1. Rb2ZrBr6 (111) surface in Fm-3m, 18.4 Å film: TASK CBM depth below vacuum 2.94 eV
2. BaH4O2Br2 (001) surface in C2/c, 11.4 Å film: r2SCAN+D3(BJ)-ATM CBM depth below vacuum 1.58 eV
3. SnGeO4 (100) surface in I41md, 9.8 Å film: r2SCAN+D3(BJ) (remark: doubtful: the cell isn't fully relaxed) CBM depth below vacuum 6.06 eV
4. Y2Ge3N4O3 (100) surface in P-421m, 7.8 Å film: HSE CBM depth below vacuum 3.19 eV
5. KCd2F5 (100) surface in Immm, 8.7 Å film: HISS CBM depth below vacuum 2.57 eV
6. xenotime-type holmium arsenate (110) surface, 10.0 Å film: GGA-PBEsol CBM depth below vacuum 6.27 eV
7. NaLi2LaP2 (11-20) surface in P-3m1, 6.4 Å film: MS0 CBM depth below vacuum 2.63 eV
8. Cd2STe (100) surface in Pmn21, 8.7 Å film: r2SCAN+D3(BJ) CBM depth below vacuum 3.87 eV